## MoTa$_5$ [#65], (010) surface, thickness t = 13.8 Å
r2SCAN+rVV10+SOC results
near-Fermi-level density of states (DOS, window half-width ≈ 0.2 eV): 1.190 states/eV per atom

## CuIn$_2$Pd$_8$ [#12], (100) surface, thickness t = 13.3 Å
DFT (PBEsol) results
near-Fermi-level density of states (DOS, window half-width ≈ 0.2 eV): 0.597 states/eV per atom

## Zr2MnRh [P4/mmm], (110) surface, 4.5 Å film
DFT (r2SCAN) results
remark: doubtful: a missing or small moment may come from starting with too little spin, or none
near-Fermi-level density of states (DOS, window half-width ≈ 0.2 eV): 0.858 states/eV per atom

## MoRu3Al2 [P4/mmm]
DFT (PBEsol) results
near-Fermi-level density of states (DOS, window half-width ≈ 0.2 eV): 0.654 states/eV per atom
modulus of rigidity (Hill average): 112.5 GPa
VRH Young's modulus: 292.3 GPa
C11: 351.9 GPa
C12: 164.7 GPa
C13: 200.6 GPa

## Cl$_6$NbRb$_2$ [#225], (111) surface, thickness t = 11.5 Å
r2SCAN+SOC results
near-Fermi-level density of states (DOS, window half-width ≈ 0.2 eV): 1.190 states/eV per atom

## Y2IrNi [Amm2], (110) surface, 8.4 Å film
DFT (PBEsol) results
near-Fermi-level density of states (DOS, window half-width ≈ 0.2 eV): 0.527 states/eV per atom

## NiPt$_8$ [#139], (001) surface, thickness t = 3.9 Å
DFT (PBEsol) results
near-Fermi-level density of states (DOS, window half-width ≈ 0.2 eV): 1.562 states/eV per atom
spin polarization ratio near the Fermi energy: -8.16 %
maximum spin magnetic moment on a single atom: 0.872 μB

## Ag$_4$AuPd [#12], (010) surface, thickness t = 6.1 Å
DFT (r2SCAN) results
remark: doubtful
near-Fermi-level density of states (DOS, window half-width ≈ 0.2 eV): 0.289 states/eV per atom

## IrRh$_2$Zn [#139]
optPBE-vdW results
near-Fermi-level density of states (DOS, window half-width ≈ 0.2 eV): 0.781 states/eV per atom
mean Fermi velocity ⟨v$_F$⟩: 3.356 10⁵ m/s

## Ga$_2$PdRu [#225], (110) surface, thickness t = 4.3 Å
BEEF-vdW results
near-Fermi-level density of states (DOS, window half-width ≈ 0.2 eV): 0.556 states/eV per atom

## GeLa$_3$Pd$_3$, (010)-oriented film, ca. 9 Å thick, in the ordered crystal's own setting, outermost La sites occupied by Lu
DFT (r2SCAN) results
near-Fermi-level density of states (DOS, window half-width ≈ 0.2 eV): 0.645 states/eV per atom

## BaGa$_2$Ge$_2$ [#139]
WC results
near-Fermi-level density of states (DOS, window half-width ≈ 0.2 eV): 0.372 states/eV per atom